With DFT-HSE06, we obtain for V_O near the GeO2/Ge(001) interface (2.5 Å from interface 2 in a-GeO2, coordinated by 2 Ge) (remark: one site in one model; this method missed its lab check) an isotropic 73Ge hyperfine parameter at the most spin-polarized atom in charge state +1 of -639.2 MHz.